Calculated properties

compound	space group	case	theory	remark	result
NH2/NH-terminated a-Si3N4 (4.3 and 4.3 nm⁻², respectively) versus OH-terminated a-SiO2 (4.1 nm⁻²)	-	initial uptake of MoCl5 after the inhibitor (dimethylamino)trimethylsilane (100 Pa; a layer with a one-molecule gap in each cell wherever it stays), precursor pressure of 10 Pa	transition-state theory on optB88-vdW//r2SCAN+rVV10 (no better than guessing on published processes)	r2SCAN+rVV10 missed its lab check on sticking probabilities; first steps on ideal surfaces, not a film's selectivity; one patch of a glass that a learned potential made; the slab has a lower form; this approach missed its lab check on selectivity	log10 of the uptake rate ratio of Si3N4 to SiO2 at 250 °C 5.6
CH3C(O)OOH + GeF2(SiH3)2 → CH3COOH + GeF2(SiH3)(OSiH3) (in water)	-	1 M undissociated species in pure water, implicit solvent only	LC-ωPBE-D3(BJ)/SMD//B3LYP-D4	checked against only a few measurements	G(products) − G(reactants) at 25 °C -447.9 kJ/mol
the reaction SiFCH3* → SiCH3* + F* on Si-terminated IrSi(011) (axes b < a < c)	-	-	optB88-vdW//rev-vdW-DF2	not checked against measurements	energy of reaction with all species adsorbed separately 0.08 eV
BaCd11	I41/amd	DFT-r2SCAN optimised crystal structure	r2SCAN + Boltzmann transport with a constant relaxation time	this method missed its lab check on Hall coefficients for a constant mean free path; the mean Hall coefficient's sign depends on the scattering that is assumed	295 K ordinary Hall coeff. (low field, B along a, − for electrons, + for holes) -1.96 ×10⁻¹⁰ m³/C; weak-field ordinary Hall constant at 295 K for a c-axis field (positive if hole-like) -3.97 ×10⁻¹⁰ m³/C; 295 K ordinary Hall coeff. (low field, avg. over directions, − for electrons, + for holes) -2.63 ×10⁻¹⁰ m³/C
bare Cu(111) surface	-	inhibitor layer of butanethiol (bound by BuSH → C4H9S* + ½ H2), in-plane cell area 1.48 nm²	rev-vdW-DF2//r2SCAN+rVV10	r2SCAN+rVV10 missed its lab check on layers' densities and losses	incremental reaction energy per molecule from 4 to 4.7 molecules per nm² -1.12 eV; incremental reaction energy per molecule from 4.7 to 5.4 molecules per nm² -0.88 eV; incremental reaction energy per molecule from 5.4 to 6.1 molecules per nm² -1.42 eV; incremental reaction energy per molecule from 6.1 to 6.7 molecules per nm² 1.60 eV
SnCl4 adsorbed on Ru(0001), with a full layer of H in fcc hollows	-	coverage 0.99 per nm², intact	r2SCAN+rVV10	not checked against measurements	adsorption energy E_ads (negative = exothermic) -0.49 eV
gas-phase reaction Y(NH2)3 → Y(NH2)2 + NH2	-	-	a collision-limit estimate on PBE0-D3(BJ)	not checked against measurements	upper-limit estimate of log10(k_∞ / s⁻¹) at T = 200 °C -24.6; upper-limit estimate of log10(k_∞ / s⁻¹) at T = 300 °C -17.1; upper-limit estimate of log10(k_∞ / s⁻¹) at T = 400 °C -11.8
cleavage of the Ga–As bond by aqueous OH⁻ in the Ga(OH)2(H2O)-AsH2 cluster model of GaAs	-	1 further explicit water, etchant at 1 mol/L, hydrolysis	DLPNO-CCSD(T)/CBS//B3LYP-D4 plus ωB97M-V/SMD solvation	this method missed its lab check; the change with temperature is unreliable; the metal has fewer neighbors than in many solids, so may react far more easily than its film; the metal may hold too few waters; with so few waters the separated reactants lie too high, so the etchant seems too reactive; ωB97M-V's barriers on metals are below measured ones	per-bond log10 TST rate (rate in s⁻¹) for 1 M etchant at T = 80 °C -1.1
electron-induced dipolar dissociation of gaseous CH3CF3 into H⁻ and rearranged CF3CH2⁺	-	parent molecule: 1,1,1-trifluoroethane	CCSD(T)//ωB97X-D3(BJ)	not checked against measurements	E_th (thermochemical, 0 K) 12.81 eV
(0001) surface of β-Si3N4 with NH2 and NH coverages of 6.0 and 6.0 nm⁻²	-	C atom (in C4H12NSi; bonded to 3 H and C; one of 2 alike) of the adsorbed product of the step N-H* + SiH2(NEt2)2 → N-SiH2(NEt2)* + HNEt2, surface coverage 0.67 nm⁻²	HSE06 ΔSCF on r2SCAN+rVV10 geometries	not checked against measurements; the product may have lower forms	core-level C 1s binding-energy shift (relative to C bonded to 3 H and C in gaseous SiH2(NEt2)2) -0.88 eV
MgCl2(10-14)	-	reaction MgH2* → Mg vacancy + MgH2(g) at a top Mg atom (originally bonded to 5 Cl), 1.56 nm² cell	ωB97M-V//r2SCAN+rVV10	not checked against measurements	etch product desorption energy 2.62 eV
H at an interstitial site in amorphous In-Ga oxide (In:Ga = 1:2 at. ratio)	-	N = 180 atoms, sample 6, E_F − E_CBM = 0, with respect to ½H2	HSE06	a learned potential made the glass; not checked against measurements	formation energy at the most stable site in charge state +1 -0.74 eV; minimum formation energy across sites in the -1 charge state, excluding non-hydride configurations at -1 0.48 eV; defect formation energy at the lowest-energy site (q = -1, OH beside two trapped electrons) 0.02 eV
wz-AlN:Ca,Ti with 16.7% Ca and 16.7% Ti as percentages of all cation sites	-	(0001) layer biaxially strained by -2%, one Al32Ca8Ti8N48 quasirandom cell, no configurational averaging	r2SCAN+rVV10	-	theoretical density 3.398 g/cm^3; effective polar optical phonon frequency in the plane normal to c 598 cm^-1; effective polar optical phonon frequency parallel to the c axis 518 cm^-1
gaseous GeEt2Cl2	-	name: dichlorodiethylgermane	PBE0-D3(BJ)//ωB97X-D3(BJ)	not checked against measurements	vertical IP 9.80 eV; adiabatic IE 9.23 eV; adiabatic EA 0.67 eV; first VDE of the corresponding monoanion 2.60 eV
clean Si(100)-p(2×2) with buckled dimers	-	Ta atom (bonded to 5 Cl, and to Si of the surface) of intact adsorbed TaCl5, surface coverage 0.85 nm⁻²	r2SCAN ΔSCF on r2SCAN+rVV10 geometries	not checked against measurements; partly dissociated, with a bond stretched by over 18%; at best metastable, as a reacted form is lower; less sure, as electrons probably drifted into a level that the hole pulls down; less sure for a transition metal in a compound	Ta 4f7/2 XPS peak shift in binding energy, referenced to Ta with 5 bonded Cl neighbours in TaCl5 vapour -3.18 eV; core-hole screening part of the Ta 4f7/2 CLS relative to Ta coordinated to 5 Cl in an isolated TaCl5 molecule -3.07 eV
the reaction SiHN(CH3)2* → SiN(CH3)2* + H* on Mo(111)	-	-	harmonic transition-state theory on RPBE//rev-vdW-DF2	-	log10 k_f(200 °C) in s⁻¹ 11.6; log10 k_f(300 °C) in s⁻¹ 11.9; log10 k_f(400 °C) in s⁻¹ 12.1; log10 of the reverse rate constant in s⁻¹ at 300 °C, per site at unit coverages 8.6
H atom loss from gaseous AlH3(NH3) to form AlH2(NH3)	-	-	CCSD(T)//ωB97X-D3(BJ)	not checked against measurements	bond dissociation energy (BDE) at 0 K 3.74 eV
Gd-doped zinc-blende Al0.67Sc0.33N (16.7% of cations replaced)	-	fully relaxed, single Al24Sc16Gd8N48 SQS	PBEsol	the same calculation in HSE06 missed its lab check; 4f levels left out	calculated band gap E_g (counting any defect levels) 2.33 eV
Si adatom on Si-terminated fluorite NiSi2(311)	-	bulk-terminated, minimum-surface-energy termination	r2SCAN	this method missed its lab check on pure metals' adatoms; a lower path may exist; this ideal face wouldn't be stable in equilibrium	migration energy E_m for motion along [0-11] 1.03 eV; migration barrier across [0-11] 1.19 eV
H at an interstitial site in amorphous Ga-Zn oxide (Ga:Zn = 5:1 at. ratio)	-	charge -1 (hydroxyl), O–Ga bond lengths 1.88 and 2.10 Å, H to next O 2.29 Å	r2SCAN	a learned potential made the glass; this method's wavenumbers just missed their lab check	harmonic O–H stretch wavenumber 3669 cm^-1; r(O–H) 0.970 angstrom; Bader atomic charge of H 0.60 e
ferroelectric LiNbO3	-	Nb-site In (In_Nb)	r2SCAN with HSE06 band edges + a polaron self-interaction correction	the host's gap is unsure; the carriers probably lie mostly on the host's atoms	E(2+/-) - E_VBM 1.17 eV; E_CBM - E(2+/-) 3.86 eV; E(-/2-) - E_VBM 1.38 eV; E_CBM - E(-/2-) 3.65 eV
Ruddlesden-Popper Sr3Ti2O7 with 4 Sr replaced by Pb per 2 formula units	-	lowest arrangement found, stress-free, space group P-1, the ideal Ruddlesden-Popper cell's axes a ≤ b	LDA	the same calculation in r2SCAN+rVV10 missed its lab check; functionals give different space groups	a-axis soft-mode frequency 131 cm^-1; soft-mode frequency along the b axis 115 cm^-1; soft-mode wavenumber along c 51 cm^-1; ratio of the soft-mode dielectric strength to the ionic permittivity along a 0.55; fraction of the b-axis ionic permittivity due to the soft mode 0.10; fraction of the c-axis ionic permittivity due to the soft mode 0.50
amorphous oxide with a metal composition of In:Ga:Zn = 4:1:1	-	In atom (bonded to 5 O at 2.08 to 2.17 Å) (the lower in coupling of 2 such), pristine, quenched model 2	HSE06 on r2SCAN geometries	such values missed their lab check, which had only other elements; a learned potential made the glass; the sign means little, as η is near 1	C_Q(¹¹⁵In) 105 MHz
4H-SiC	-	C–O complex (C_i–O_i), 4H structure, spin-1/2 center with net charge +1 and roughly Cs symmetry	DD-PBE0 on HSE06 geometries	-	total net spin on carbon atoms 0.77 electrons; total net spin on oxygen atoms 0.01 electrons; total net spin on silicon atoms 0.23 electrons